compound	system	theory	remark	result
manganese substituting for aluminum at the coincidence interface between Al-terminated θ-CuAl2(001) and O-terminated α-quartz SiO2(0001)	areal solute density 1/1.08 nm⁻², commensurate 3:5 surface cells, θ = 15°, ε(SiO2) = 3.5%, -0.4%	r2SCAN meta-GGA	not checked against measurements; an idealized interface, with no sites tried inside the SiO2; the partner has distorted; the conductor would break within itself first; the fracture surfaces are metastable; the bare oxygen-rich face may have a lower form	bulk-to-free-surface segregation energy of a substitutional solute, bulk CuAl2 to CuAl2 fracture surface (negative ⇒ segregation favoured) -0.11 eV
Mg substituting for Al at the coincidence interface of Al-terminated θ-CuAl2(001) with two sheets of graphene	solute density one per 1.08 nm², 3:20 coincidence cell, 15° rotation, graphene strained by 3.5% and -0.4%	r²SCAN+rVV10	not checked against measurements; an idealized interface, with no sites tried inside the graphene	free-surface segregation energy from a substitutional site in bulk CuAl2 (negative if bound) (solute on the graphene fracture surface) 2.36 eV
Mg-for-Cu substitution at the Al-terminated θ-CuAl2(001)‖TiN(001) coincidence interface	areal solute density 1/0.72 nm⁻², commensurate 1:4 surface cells, θ = 0°, ε(TiN) = 0.3%, 0.3%	r2SCAN meta-GGA	not checked against measurements; an idealized interface, with no sites tried inside the TiN	bulk-to-free-surface segregation energy of a substitutional solute, bulk CuAl2 to CuAl2 fracture surface (negative ⇒ segregation favoured) -0.28 eV